Simulation summary

r²SCAN+rVV10 gives the reaction [C4H9N]H* + HfCl4 → [C4H9N]HfCl3* + HCl at a full inhibitor layer of butylamine (bound by BuNH2 → C4H10N* + ½ H2; 2.5 per nm²) on bare ruthenium(0001) (in-plane cell area 1.57 nm²) (remark: not checked against measurements; from a constrained structure, not a true saddle; the products lie above the transition state) a transition-state energy (relative to the separated reactants) of 0.67 eV.

r2SCAN predicts that an O atom (neighbours Ga at 1.83 Å (which has 4 O), Zn at 1.97 Å (5 O), Ga at 2.00 Å (4 O); 2.43 Å from the defect) at interstitial H (charge -1; as H on metal; nearest metals Ga at 1.6 Å, Ga at 2.6 Å, In at 2.7 Å, Zn at 2.9 Å and Ga at 3.0 Å) in amorphous InGaZnO4 (remark: such values missed their lab check; a learned potential made the glass; usually not the lowest form at this charge) has a quadrupole coupling C_Q of ¹⁷O of 5.01 MHz and a field-gradient asymmetry η of 0.60.

DD-PBE0 predicts that F on O's site in amorphous In-Ga-Zn oxide (In:Ga:Zn = 3:1:2) (at an O site originally bonded to In at 2.03 Å, In at 2.05 Å, In at 2.08 Å, Fermi level at the conduction band minimum, against ½F2 and ½O2) (remark: a learned potential made the glass; not checked against measurements; one site in one model) has a formation energy (charge +1) of -0.51 eV and a formation energy (charge -1) of 0.62 eV.

r²SCAN+rVV10 gives a freestanding ZrO<sub>2</sub> membrane with (101) faces and 3 cation layers, derived from the tetragonal P42/nmc polymorph (hkl relative to a 3.6 Å × 3.6 Å × 5.2 Å cell, unpassivated) (remark: not checked against measurements) a mean bond length of O bound to 3 cations (at the surface) of 2.24 Å, a mean Bader charge of O bound to 3 cations (at the surface) of -1.34 e, a mean bond length of O bound to 4 cations (at the surface) of 2.21 Å and a mean Bader charge of O bound to 4 cations (at the surface) of -1.34 e.

transition-state theory on rev-vdW-DF2//r²SCAN+rVV10 predicts that the reaction [C2H3O2]* + MoCl5 → Cl* + [C2H3O2]MoCl4* at a full inhibitor layer of acetic acid (bound by AcOH + OH* → C2H3O2* + H2O; 5.7 per nm²), less one molecule per cell, on wurtzite CoO(0001) with 5.7 bridging OH per nm² (a model of native cobalt oxide) (A = 1.40 nm², P = 10 Pa) (remark: not checked against measurements; from a constrained structure, not a true saddle; its electronic state is in doubt; other bonds change too; the product can fall back, so it assumes a further step that takes 1 s; this method nearly closes the oxide's gap; with estimated vibrations) has a log10 of the net rate per site in s⁻¹, ignoring competing reactions (250 °C) of -7.6, a log10 of the net rate per site in s⁻¹, ignoring competing reactions (400 °C) of -8.9 and a log10 of the net rate per site in s⁻¹, ignoring competing reactions (550 °C) of -9.7.

HSE06 predicts that an O vacancy next to an O vacancy (V<sub>O</sub>–V<sub>O</sub>) in HfO<sub>2</sub> (space group Pca2<sub>1</sub>, No. 29) (minimum-energy configuration at every charge state) (remark: the pair may not be bound; an unsure charge correction; not checked against measurements) has a relaxation volume (charge +4, Fermi level at the valence band top) of 0.3 Å³ and a relaxation volume (charge +4, Fermi level at the conduction band bottom) of 5.9 Å³.

rev-vdW-DF2 predicts that the reaction C2H5* → CH3* + CH2* on Si-terminated Mo5Si3(110) (remark: this method missed its lab check) has an activation barrier from the adsorbed reactant of 2.16 eV.

ωB97M-V//ωB97X-D3(BJ) gives the gas-phase reaction H2O + SiCl(OSiH3)3 → HCl + Si(OH)(OSiH3)3 (second reactant: a molecular model of a chloride; surface modeled: silica) a Eckart tunneling factor at the highest transition state (100 °C) of 1, a Eckart tunneling factor at the highest transition state (200 °C) of 1, a Eckart tunneling factor at the highest transition state (300 °C) of 1 and a Eckart tunneling factor at the highest transition state (400 °C) of 1.

r²SCAN+rVV10 on rescaled rev-vdW-DF2 geometries gives one rhodium atom incorporated on the aluminum sublattice of IrAl at 4.4 Å below the Al/Ir-terminated (110) face (remark: the same calculation in rev-vdW-DF2 missed its lab check on pure metals) a substitution energy (Rh taken from solid Rh, Al returned to solid Al) of 3.74 eV.

r²SCAN ΔSCF on HSE06+D3(BJ) geometries gives a Hf atom (bonded to 5 O at 2.00 to 2.08 Å and 1 Se at 3.15 Å; 1.6 Å into the amorphous HfO2 from the interface) in a stack of a-HfO<sub>2</sub> on monolayer WSe<sub>2</sub> (remark: atoms' shifts narrowly missed their lab check; one small model of the interface; the frozen core made Hf's shifts 21% too large in test molecules) a core-level Hf 4f binding-energy shift (relative to the mean line inside the amorphous HfO2) of -0.19 eV.

LAK on r²SCAN geometries gives an In atom (bonded to 5 O; 3.74 Å from the defect) at an O vacancy (charge +2; the missing O was bonded to 1 In, 1 Ga and 1 Zn; nearest metals In at 2.3 Å, Zn at 2.5 Å, Ga at 2.7 Å, In at 3.4 Å and In at 3.5 Å) in In-Ga-Zn oxide (amorphous, 1:1:4 metal atomic ratio) (remark: such values missed their lab check, which had only other elements; a learned potential made the glass) a quadrupole coupling C_Q of ¹¹⁵In of -146 MHz.

rev-vdW-DF2 gives the (0001) surface plane of Si<sub>2</sub>V (space group P6<sub>2</sub>22, No. 180) (remark: not checked against measurements) a surface energy of 2.36 J/m2.

r²SCAN with a full core hole predicts that an O atom (neighbours Ga at 1.84 Å (which has 4 O), In at 2.08 Å (5 O), In at 2.13 Å (5 O); 2.16 Å from the defect) at an O vacancy (charge +2; the missing O was bonded to 4 In; nearest metals In at 2.3 Å, In at 2.3 Å, In at 2.5 Å, In at 3.0 Å and In at 3.2 Å) in amorphous In-Ga oxide (In:Ga = 3:1) (remark: such values missed their lab check; a learned potential made the glass; includes a lasting rearrangement of the glass) has a shift of the onset of the O K-edge absorption (relative to the same atom without the defect) of -0.17 eV and a shift of the centroid of the O K-edge absorption (relative to the same atom without the defect) of -0.39 eV.

DD-PBE0 gives interstitial H in amorphous In-Zn oxide (In:Zn = 1:2) (156-atom sample no. 3, Fermi level at the conduction band minimum, against ½H2) (remark: a learned potential made the glass; the activation energy is too high, to judge by measurements) a lowest formation energy plus long-range migration barrier (charge +1) of 0.38 eV.

rev-vdW-DF2 gives CH2CHNH2 adsorbed on Al/Ni-terminated NiAl(110) (remark: this method missed its lab check on binding energies) a harmonic free energy of adsorption at 10 Pa (200 °C) of 0.50 eV, a harmonic free energy of adsorption at 10 Pa (300 °C) of 0.77 eV and a harmonic free energy of adsorption at 10 Pa (400 °C) of 1.04 eV.

HSE06 ΔSCF predicts that a Si atom (bonded to 3 O at 1.58 to 1.62 Å and 1 N at 1.76 Å; 0.7 Å into the amorphous Al2SiO5 from the interface at the N face (000-1) of GaN) in a stack of Al<sub>2</sub>SiO<sub>5</sub>/GaN(0001) interface (remark: atoms' shifts narrowly missed their lab check; one small model of the interface; the frozen core made Si's shifts 12% too large in test molecules) has a core-level Si 2p binding-energy shift (relative to the mean line inside the amorphous Al2SiO5) of -0.46 eV.